DFT results

| compound | symmetry | system | functional | remark | result | measured |
|---|---|---|---|---|---|---|
| Ir3PdSiGe3 | Pm | - | PBEsol | - | ρ 12.69 g/cm³; mean NN distance 2.444 angstrom; a-axis lattice constant 5.553 angstrom; length of lattice vector b 3.507 angstrom; unit-cell parameter c 6.244 angstrom; conventional unit-cell parameter β 90.17 ° | - |
| rutile TiO2 | P42/mnm | +3% biaxial strain in the (110) plane, other dimensions held | GW (G₀W₀@PBE) | - | calculated smallest direct gap 3.158 eV | unstrained TiO2 (rutile, P42/mnm): smallest direct gap 3.2 eV |
| B6AlSb7 | Cm | +1.2% uniaxial strain parallel to [100] | PBE | - | atomic volume 20.0 Å3/atom | - |
| niobium cobalt boride NbCoB | P-62m | - | PBEsol | - | calculated band-gap energy 0.00 eV | - |
| Co2VSi | Fm-3m | - | WC | - | electronic density of states near the Fermi level (within about 0.2 eV) 0.976 states/eV per atom; mean Fermi velocity ⟨vF⟩ 1.897 10⁵ m/s; near-EF spin polarization 36.71 %; highest spin moment of any atom 1.011 Bohr magnetons | - |
| zinc-blende CdSe | F-43m | at 2 GPa | GW (G₀W₀@PBE) | - | calculated band-gap energy 1.36 eV | CdSe (sphalerite, F-43m) at ambient pressure: band gap 1.7 eV (300 K, direct) |
| VW2MoSi8 | P2/m | -2% biaxial strain in the (010) plane | PET-MAD-S 1.6 (machine-learned potential) | - | elastic strain energy 18.38 meV atom⁻¹; average in-plane stress (tensile positive) -11.92 GPa | - |
| Sc2Bi2Se3Te3 | Cm | - | LDA | doubtful: it includes the strain energy of another functional's geometry | ΔHf -0.77 eV per atom | - |
| Al4P2BiSb | Pmm2 | - | PBE+D3(BJ) | - | atomic volume 25.2 Å3/atom | - |
| potassium scandium oxide KScO2 | R-3m | +1.5% uniaxial strain parallel to [1-100] | PET-MAD-S 1.6 (machine-learned potential) | - | lowest ω_opt(Γ) (< 0 if imaginary) 119.4 cm⁻¹ | - |
| magnesium zinc oxide MgZnO2 | C2/m | ε = +3% along [010], all other strain components zero | PBEsol | without LO-TO splitting | top zone-centre optical mode 548 cm⁻¹ | - |
| lanthanum aluminum tantalum selenide LaAlTa2Se8 | C2 | - | r2SCAN | - | calculated smallest direct gap 0.754 eV | - |